| compound | symmetry | system | method | principal ¹³C hyperfine coupling constant of smallest magnitude [MHz] | middle principal component of the carbon-13 HFC tensor (ordered by magnitude) [MHz] | principal ¹³C hyperfine coupling constant of largest magnitude [MHz] | part of the ¹³C hyperfine constant a_iso due to core-electron spin polarization [MHz] |
|---|---|---|---|---|---|---|---|
| diamond (carbon) | - | Ti_C, charge +1, spin 1/2, about C1 symmetry, nucleus: C with 3 C at 1.46 to 1.53 Å and 1 Ti at 1.81 Å, 1.81 Å from the atom with the most spin, the higher in isotropic coupling's size of 2 such | HSE | -1.56 | -2.02 | 75.4 | -29.5 |
| 4H-SiC | P63mc | C on Si's site next to Sc on Si's site, 4H polytype, charge 0, spin 1/2, on the hexagonal site of Si and the quasi-cubic site of Si, about Cs symmetry, nucleus: C with 1 C at 1.41 Å, 2 Si at 1.91 Å and 1 Sc at 2.23 Å, 3.31 Å from the atom with the most spin | HSE | 1.68 | 1.90 | 20.4 | -7.15 |
| monoclinic hafnia | - | C_O–Nb_Hf complex, charge -2, spin 1/2, on the O site with 4 Hf at a mean 2.20 Å, about C1 symmetry, nucleus: C with 1 Nb at 1.99 Å and 3 Hf at 2.15 to 2.20 Å, part of the defect, 1.99 Å from the atom with the most spin | HSE | -7.59 | -12.6 | -19.1 | 1.85 |
| beta-silicon nitride | - | C_Si–Ge_Si complex, charge +1, spin 1/2, about C1 symmetry, nucleus: C with 3 N at 1.38 to 1.40 Å, part of the defect, 2.55 Å from the atom with the most spin | HSE | -0.43 | -0.75 | 1.86 | -0.08 |
| h-boron nitride | - | C_N–V_N complex, at the measured lattice, charge +1, spin 1/2, about Cs symmetry, nucleus: C with 3 B at 1.51 to 1.54 Å, part of the defect and with the most spin | HSE | -20.4 | -20.7 | 140 | -60.0 |